Computed values

At the r2SCAN on HSE06 geometries level, the divacancy in diamond-cubic germanium (at the measured lattice, charge -3, spin 1/2, about C1 symmetry, nucleus: Ge with 3 Ge at 2.48 to 2.52 Å, 3.29 Å from the atom with the most spin) (remark: probably depends on the cell's size; sensitive to the k-mesh) shows a spin-up minus spin-down electron count in the atom's Voronoi cell of 0.098 electrons.

At the rev-vdW-DF2 level, an ordered monolayer of the aminosilane C16H21NSi (O-H* + R-SiMe2(NMe2) → O-SiMe2R* + HNMe2, R = biphenyl-4-yl) on hydroxylated α-Al2O3(0001) surface with 15.3 bridging OH groups per nm² (remark: not checked against measurements; a small difference, which magnifies errors; at one density or more, includes a rearrangement of the surface) shows a reaction energy ΔEr per molecule inserted into the monolayer (from 2.56 to 3.41 molecules/nm², negative if downhill) of 2.7 eV.

At the r2SCAN on r2SCAN+rVV10 geometries level, a surface Ru atom (bonded to 9 Ru, and to C of the adsorbate; 1.2 Å below the adsorbate-free surface's top heavy atom) beside the adsorbed product of the step Pt(MeCp)Me3 → Pt(MeCp)Me2* + Me* on Ru(0001), with a quarter layer of O in hcp hollows (2×2) (coverage 0.99 per nm²) (remark: the product may have lower forms) shows a ground-state Bader charge of Ru of 0.14 e and a net Bader charge of the core-ionized ruthenium atom, core-hole charge included of -0.20 e.

At the HISS level, substitutional F at the O site in a-InGaZnO with In:Ga:Zn = 2:1:1 (O site with d(O–Zn) = 1.98 Å and d(O–In) = 2.07, 2.15, 2.28 Å in the defect-free cell, εF at CBM, μ = ½E(F2) and ½E(O2)) (remark: a learned potential made the glass; not checked against measurements; one site in one model) shows a formation energy at charge +1 of -0.89 eV and a formation energy at charge -1 of -0.39 eV.

At the PBE0-D3(BJ)//ωB97X-D3(BJ) level, the gas-phase ion-pair formation e⁻ + Mo(iPrCp)2H → Mo(iPrCp)H⁺ + iPrCp⁻ + e⁻ (remark: not checked against measurements; a ground state's spin is unsure) shows a 0 K thermochemical threshold energy of 9.28 eV.

At the HSE06 on r2SCAN geometries level, an O atom (bonded to 2 In and 1 Ga; 3.61 Å from the defect) at interstitial H (charge -1; as a hydroxyl; nearest metals Zn at 2.5 Å, Zn at 2.6 Å, In at 2.7 Å, Ga at 3.0 Å and Zn at 3.0 Å) in amorphous phase of In-Ga-Zn-O with 1:3:6 cation stoichiometry (remark: such values missed their lab check; a learned potential made the glass; it may ionize in a larger cell; metals trap two of the electrons, and in HSE06 such forms are almost never as stable as charge +1; includes a lasting rearrangement of the glass) shows an electric quadrupole coupling constant C_Q of the O-17 nucleus of 5.93 MHz.

At the RPBE ΔSCF on r2SCAN+rVV10 geometries level, a Si atom (in C3H7Cl2Si; bonded to C and 2 Cl, and to O of the surface) of reacted Si(nPr)Cl3 (split into C3H7Cl2Si (on O) and Cl (on Mo)) on (110) surface of molybdenum with a 2×1 superstructure of oxygen in threefold hollows at half-monolayer coverage (surface coverage 0.89 nm⁻²) (remark: not checked against measurements; other products may be lower) shows a core-level Si 2p3/2 binding-energy shift (relative to Si bonded to C and 3 Cl in gaseous Si(nPr)Cl3, after adding the adsorbate-free surface's work function) of -1.30 eV.

According to r2SCAN+rVV10, the reaction Y-O + HF → Y-F + H-O of one molecule with one Y-O bond in Y2O3 in the amorphous state (at one 3.91 Å bond picked for a low transition state, with the attacked Y bonded to 5 O, and the leaving O to 3 Y at angles of 81°, 89° and 136° to the bond, in the product) (remark: a learned potential made the glass; other bonds change too; the molecule falls apart with no barrier; the attacked bond doesn't fully break) has a distance between the attacked Y and the leaving O of 4.03 Å, an internuclear distance r between the attacked yttrium and the fluorine of the attacking molecule of 2.33 Å, a distance between the attacking molecule's fluorine and the transferring hydrogen of 1.44 Å and an O(leaving)–H(transferred) distance of 1.01 Å.

According to scalar-relativistic CCSD(T), a neutral Ti atom interacting with a neutral Te atom in vacuum (head-on approach along the lowest potential curve found, at the stated c.m. energy) (remark: not checked against measurements; less sure, as one determinant describes the pair poorly) has a r_min(E = 30 eV) of 1.437 Å.

At the r2SCAN+rVV10 level, tetrakis(dimethylamido)hafnium adsorbed on a full inhibitor layer of 3-hexyne (bound by hexyne → C6H9* + ½ H2; 3.4 per nm²) on W (110), bare (cell footprint 1.48 nm²) shows a shortest H···H distance between the molecule and an inhibitor of 2.26 Å, a height of the precursor Hf atom above the topmost heavy atom of the undisturbed layer of 3.5 Å and a Bader charge of the adsorbate of 0.02 e.

At the r2SCAN + Boltzmann transport with electron-phonon scattering level, C49 zirconium disilicide (unit cell chosen so that c < a < b) (remark: this method missed its lab check) shows an electrical resistivity due to phonon scattering at 295 K, current along a of 14.4 μΩ·cm, a ρph along the b axis at 295 K of 33.5 μΩ·cm, a ρph along the c axis at 295 K of 12.1 μΩ·cm, a 295 K lattice-scattering resistivity ρph (harmonic mean over the three principal axes) of 16.5 μΩ·cm and an electron mean free path at 295 K, ρλ/ρph of 14.3 nm.

At the harmonic transition-state theory on RPBE//rev-vdW-DF2 level, scission of surface-bound CHCH(C)O into surface-bound CHCHO and a carbon adatom on Ir(211) shows a log10(kf/s⁻¹) at 200 °C of 7.2, a log10(kf/s⁻¹) at 300 °C of 8.3, a log10(kf/s⁻¹) at 400 °C of 9.0 and a log10 of the reverse reaction rate per site in s⁻¹ at unit coverages and 300 °C of -0.7.

According to r2SCAN+rVV10, one H2O molecule in organosilicate glass (SiCOH) with one methyl group to each Si (modelled as Si22C22O33H66) (at one cell's lowest site, centred 1.33 Å from the nearest atom of the undisturbed glass, closest contact H to O 1.87 Å, at rest) (remark: the glass is a bond-switching model) has a largest harmonic wavenumber of the guest species with the host immobilized of 3770 cm^-1, a 2nd largest harmonic wavenumber of the guest species with the host immobilized of 3640 cm^-1, a harmonic wavenumber ν̃ of the 3rd highest guest mode in a rigid glass matrix of 1630 cm^-1, a guest harm. vib. freq. (4th highest, glass fixed) of 610 cm^-1, a guest harm. vib. freq. (5th highest, glass fixed) of 430 cm^-1 and a guest harm. vib. freq. (6th highest, glass fixed) of 370 cm^-1.

According to ωB97M-V/C-PCM//B3LYP-D4, the aqueous reaction between the F⁻ anion and Si(OH)3-CH2SiH3 (a cluster analogue of SiC or SiCO) that breaks the Si–C linkage (6 additional explicit water molecules, 1 M etchant, associative mechanism) (remark: this method missed its lab check) has a Gibbs free energy of the reactant complex relative to the separated reactants at 25 °C of -4.2 kJ/mol, a relative Gibbs energy of TS1 (Si-F formation, 25 °C, separated reactants taken as zero) of 45.8 kJ/mol, a free energy ΔG of the reaction intermediate referenced to infinitely separated reactants (adduct, 25 °C) of 29.1 kJ/mol, a ΔG‡(TS2) with respect to the separated reactants for Si–C scission with H transfer at 25 °C of 128.1 kJ/mol and a G(product complex) − G(separated reactants) at 25 °C of -67.6 kJ/mol.

At the LAK + Landauer transport level, Si substituting for Ti at the asymmetric 82° grain boundary (-1 3 -2)/(-1 0 1) in C54 TiSi2 (lowest arrangement found, 4.97 antisite atoms per nm², with a the shortest axis and c the longest) (remark: the same calculation in r2SCAN missed its lab check on pure metals' clean boundaries; includes any change in the boundary's own structure) shows a ΔγGB (specific resistance change from the clean GB) of 0.54 fΩ m².

At the rev-vdW-DF2 level, Si(CH3)3(OCH(CH2N(CH3)2)(CH3)) adsorbed on Ni(111) (remark: this method missed its lab check on binding energies) shows a Gibbs adsorption energy within the harmonic approximation at 200 °C and 10 Pa of 0.05 eV, a Gibbs adsorption energy within the harmonic approximation at 300 °C and 10 Pa of 0.36 eV and a Gibbs adsorption energy within the harmonic approximation at 400 °C and 10 Pa of 0.66 eV.

At the HSE06-D3(BJ)//r2SCAN+rVV10 level, the reaction O-Si(nPr)Cl2* + H2O → O-Si(nPr)Cl(OH)* + HCl (co-reactant's ligand exchange; following O-H* + Si(nPr)Cl3 → O-Si(nPr)Cl2* + HCl; the grafted Si is bonded to one O of the surface) on OH-terminated amorphous SiO2 (4.1 OH/nm²) (cell cross-section 1.45 nm² parallel to the surface) (remark: not checked against measurements; one patch of a glass that a learned potential made) shows an adsorption energy before reaction, E(adsorbed) − E(separated) of -0.53 eV, a reaction energy from separated reactants to separated products of -0.10 eV, an energy of reaction from isolated reactants to adsorbed products, before any product desorbs of -0.35 eV and a product desorption energy of 0.24 eV.

According to optB88-vdW//rev-vdW-DF2, the reaction Rh(acac)(CO)2* → Rh(acac)(CO)* + CO* on Rh(111) precovered with 3.8 NH per nm² (1.57 nm² cell, acac: acetylacetonate) (remark: the same calculation in rev-vdW-DF2 missed its lab check on clean surfaces' barriers) has an ETS − EIS, with the adsorbed reactant as initial state of 0.40 eV, a transition-state energy relative to the gas-phase reactant of -2.51 eV and an ETS(covered) − ETS(clean), both relative to the gas phase of 0.51 eV.

According to r2SCAN on r2SCAN+rVV10 geometries, the 180° domain wall on (10-10) in wurtzite Al0.833Mg0.083Zr0.083N (the zigzag inversion boundary IDB*, one random arrangement of 216 sites) (remark: not checked against measurements; the path didn't fully converge) has a mean barrier for uniform one-step translation of the domain wall without kinks or nuclei of 352 mJ/m².

According to DFT (r2SCAN), an O atom (bonded to 2 Ga and 1 Zn; 3.83 Å from the defect) at an O vacancy holding one H (charge -1; as H on metal; the missing O was bonded to 2 Ga and 1 Zn; nearest metals Ga at 1.6 Å, Zn at 1.6 Å, Ga at 1.9 Å, Zn at 3.6 Å and Ga at 3.8 Å) in InGaZnO4 in the amorphous state (remark: such values missed their lab check; a learned potential made the glass; metals trap two of the electrons, and in HSE06 such forms are almost never as stable as charge +1; includes a lasting rearrangement of the glass) has an electric quadrupole coupling constant C_Q of the O-17 nucleus of 4.60 MHz and a η (EFG) of 0.70.

According to harmonic transition-state theory on r2SCAN+rVV10//rev-vdW-DF2, the dissociation of Al(CH3CH(CH2)CH3)2(Me-amd)* into Al(CH3CH(CH2)CH3)2* and Me-amd* on Al/Co-terminated CoAl(110) (Me-amd: N,N'-dimethylacetamidinate) (remark: the same calculation in rev-vdW-DF2 missed its lab check on barriers; the program warned about an electronic state; the slab's lower magnetic state isn't used) has a log10(kf/s⁻¹) at 200 °C of 11.5, a log10(kf/s⁻¹) at 300 °C of 11.7 and a log10(kf/s⁻¹) at 400 °C of 11.9.

At the PBEsol ΔSCF on HSE06 geometries level, a Si atom (bonded to 3 O at 1.62 to 1.64 Å and 1 Si at 2.36 Å; 1.1 Å into the amorphous SiO2 from the interface) in a stack of (001)Si/SiO2 structure (model no. 4) (remark: atoms' shifts narrowly missed their lab check; one small model of the interface; the frozen core made Si's shifts 12% too large in test molecules; includes this model's interface dipole) shows an EB − ⟨EB⟩ for Si 2p (average taken inside the Si layer) of 2.42 eV, an initial-state ΔBE(Si 2p) vs. mean line in the Si interior of 1.19 eV and a core-hole screening contribution to the Si 2p shift with respect to the average line inside the elemental silicon of 1.23 eV.

At the transition-state theory with Eckart tunneling on ωB97M-V//ωB97X-D3(BJ) level, the gas-phase silylation Ti(N(CH3)2)3Cp + Si2H6 → Ti(N(CH3)2)2(SiH3)Cp + SiH3N(CH3)2 (remark: not checked against measurements) shows a log₁₀[k∞(100 °C)/(cm³ molec⁻¹ s⁻¹)] of -35.1, a log₁₀[k∞(200 °C)/(cm³ molec⁻¹ s⁻¹)] of -31.5, a log₁₀[k∞(300 °C)/(cm³ molec⁻¹ s⁻¹)] of -29.0 and a log₁₀[k∞(400 °C)/(cm³ molec⁻¹ s⁻¹)] of -27.3.

According to ωB97M-V//ωB97X-D3(BJ), the electron-induced heterolytic cleavage SiHFCl → SiFCl⁺ + H⁻ in the gas phase (remark: not checked against measurements) has a 0 K thermochemical threshold energy of 11.07 eV.

At the HISS + transition-state theory with r2SCAN prefactors level, molecular H2 trapped interstitially in an amorphous In/Ga/Zn oxide, In:Ga:Zn = 2:1:3 (averaged over sites lining the voids) (remark: a learned potential made the glass; not checked against measurements) shows a log10 of the lowest-barrier hop rate per second for H2 migration, charge 0, at 100 °C of -1.9, a log10 of the lowest-barrier hop rate per second for H2 migration, charge 0, at 250 °C of 2.2 and a log10 of the lowest-barrier hop rate per second for H2 migration, charge 0, at 400 °C of 4.5.

At the hybrid DFT (HSE06) level, an O vacancy with added H near the interface of amorphous HfO2 on amorphous In3GaZn2O8 (0.5 Å into the amorphous In3GaZn2O8 from interface 2) (remark: one site in one model; one charge is only metastable; the glass itself may hold the carrier; the passivant doesn't stay bonded at the defect; includes a wider rearrangement of the stack; this method missed its lab check) shows a trap energy ET − EV for the +3/+1 transition, with respect to the a-In3GaZn2O8 valence band of 2.72 eV.

At the r2SCAN+rVV10 level, the reaction HfI4 → HfI3* + I* (opening one of the surface's Si-Si bonds) on Si(100)-(2×1), with one H on each dimer atom (1.18 nm² cell) shows a Hf-Si distance of the bond formed in the reaction, in the product geometry of 2.55 Å and an I-Si distance of the bond formed in the reaction, in the product geometry of 2.58 Å.

According to B2GP-PLYP-D3(BJ)//ωB97X-D3(BJ), the gas-phase dissociative ionization e⁻ + ZrCp2Cl → ZrCpCl⁺ + Cp + 2 e⁻ (remark: not checked against measurements) has a 0 K thermochemical threshold energy of 11.01 eV.

At the HSE06-D3//r2SCAN+rVV10 level, pyridine adsorbed on AlN(0001), with NH2 on three in four of the top Al atoms and NH3 on the rest (molecular adsorption, coverage 1.00 nm⁻²) (remark: not checked against measurements; the slab has an unscreened polarization field) shows an E_slab+ads − E_slab − E_ads,free of -0.52 eV.

According to PBEsol ΔSCF on r2SCAN geometries, antisite arsenic on the gallium sublattice in zinc blende gallium arsenide (No. 216) (charge 0, atom: Ga with 4 As at 2.45 Å, 4.0 Å from the defect) (remark: such values missed their lab check, which had only other elements; one k-point can split like atoms by about 0.3 eV) has a Ga 2p BE shift vs. pristine crystal of 0.04 eV.

According to rev-vdW-DF2//r2SCAN+rVV10, the reaction TiI4 → TiI3* + I* on bare TiN(100) (1.16 nm² cell) (remark: not checked against measurements) has a final-state energy with products adsorbed, relative to reactants at infinite separation of -3.14 eV.

At the hybrid DFT (HSE06) level, polar orthorhombic Hf0.5Zr0.5O2 (space group 29) with a cation-site C fraction of 3.12% (fully relaxed Zr16Hf15CO64 supercell, one special quasi-random structure) (remark: not checked against measurements) shows an a-axis length of 5.257 Å, a lattice parameter b of 5.053 Å and a lattice constant c of 5.075 Å.